Computed values

According to rev-vdW-DF2, SnHf₄Se₅Te₅ (P3m1, #156) has a formation enthalpy of -0.89 eV per atom.